crystal & system & method & remark & result \\
\hline
NH$_{2}$/OH/NH-terminated amorphous Si$_{2}$N$_{2}$O (1.7, 3.4 and 3.4 groups/nm², respectively) & reaction N-H* + Si2H6 → N-SiH2(SiH3)* + H2, A = 1.18 nm² per cell & r2SCAN+rVV10 & one patch of a glass that a learned potential made; the slab has a lower form & H-H separation at the saddle point (bond formed in the reaction) 1.68 Å; d$_{TS}$(Si–N) of the bond formed in the reaction 1.86 Å; N–H separation at the saddle point for the bond that breaks 1.05 Å; Si–H separation at the saddle point for the bond that breaks 2.34 Å; lower bound on the imaginary frequency of the transition state 244 cm-1 \\
H-terminated Si(001)-(2×1) with rebonded SB steps & reaction H* + H* → H2(g) (recombinative desorption) at two neighbouring rebonded atoms at a step's foot (Si-H and Si-H), A = 4.73 nm² per surface cell & r2SCAN+rVV10 & - & d(H–H) at the TS (bond formed) 0.79 Å; transition-state interatomic distance of the Si–H bond broken in the reaction, smaller of two values 2.31 Å; R(Si-H) in the transition-state geometry, longer of the two bonds broken 2.31 Å; lower bound on the TS imaginary frequency 303 cm-1 \\
4H-polytype SiC, (000-1) surface with bilayer steps, remaining dangling bonds terminated by H & reaction CH3* + H* → CH2* + H2(g) (elimination from an adsorbed fragment; the group's H leaves with the other site's H, and its C atom bonds to that site) at an atom of a step's edge and the lower terrace's nearest (Si-CH3 and C-H), A = 2.62 nm² per surface cell & r2SCAN+rVV10 & - & d(H–H) at the TS (bond formed) 0.78 Å; d(C–C) at the TS (bond formed) 3.72 Å; transition-state interatomic distance of the C–H bond broken in the reaction, smaller of two values 1.89 Å; R(C-H) in the transition-state geometry, longer of the two bonds broken 2.12 Å; lower bound on the TS imaginary frequency 635 cm-1 \\
otherwise clean Si$_{0.75}$Ge$_{0.25}$(001)-(2×1) strained to the Si lattice constant (−1.0%) & reaction H* + H* → H2(g) (recombinative desorption) at neighbouring atoms of two dimers in one row (Ge-H and Ge-H), A = 2.36 nm² per surface cell & r2SCAN+rVV10 & one random arrangement of the alloy & d(H–H) at the TS (bond formed) 1.04 Å; transition-state interatomic distance of the Ge–H bond broken in the reaction, smaller of two values 1.81 Å; R(Ge-H) in the transition-state geometry, longer of the two bonds broken 1.83 Å; lower bound on the TS imaginary frequency 899 cm-1 \\
α-cristobalite SiO$_{2}$(101) with a single-silanol surface concentration of 4.9 × 10¹⁴ cm⁻² & reaction O-SiHMe2* + H → O-SiHMe(CH2)* + H2 (hydrogen abstraction by a radical; following O-H* + SiH2Me2 → O-SiHMe2* + H2; the grafted Si is bonded to one O of the surface), in-plane supercell area of 1.63 nm² & r2SCAN+rVV10 & - & H-H distance at the transition state (a bond that the reaction forms) 0.92 Å; saddle-point distance R(C···H) of the bond broken in the reaction 1.37 Å; TS imaginary frequency (lower bound) 1113 cm-1 \\
(001)-oriented silicon with an otherwise bare 2×1 surface and rebonded SB step edges & reaction H* + H* → H2(g) (recombinative desorption) at two neighbouring rebonded atoms at a step's foot (Si-H and Ge-H), A = 4.73 nm² per surface cell & r2SCAN+rVV10 & the steps were kept buckled, though a level form with spins is lower in some methods & d(H–H) at the TS (bond formed) 0.84 Å; transition-state interatomic distance of the Si–H bond broken in the reaction 2.08 Å; transition-state interatomic distance of the Ge–H bond broken in the reaction 2.16 Å; lower bound on the TS imaginary frequency 77 cm-1 \\
H:In$_{0.5}$Ga$_{0.5}$P(001)-2×2 & reaction PH3(g) + H* → PH2* + H2(g) (exchange with a surface group; the molecule's H atom bonds to the surface group's H atom, and the rest of the molecule stays on the surface) at a surface P atom, one H atom per surface dimer, 1.28 nm² supercell & r2SCAN+rVV10 & one random arrangement of the alloy & d(H–H) at the TS (bond formed) 0.88 Å; transition-state interatomic distance of the P–H bond broken in the reaction, smaller of two values 1.90 Å; R(P-H) in the transition-state geometry, longer of the two bonds broken 1.92 Å; lower bound on the TS imaginary frequency 384 cm-1 \\
clean (0001) surface of cobalt & reaction H2 → H* + H*, A = 0.84 nm² per cell & r2SCAN+rVV10 & - & H-H separation in the transition state, bond broken in the reaction 1.14 Å; lower bound on the imaginary frequency of the transition state 875 cm-1; zero-point energy difference between the transition state and the separated reactants -0.01 eV \\